Simulation summary

Compound	Symmetry	Method	Density [g/cm³]	Energy above competing phases [meV/atom]
triclinic V₁₆Zn₆GdNaO₄₈	P1, no. 1	r²SCANh	4.04	20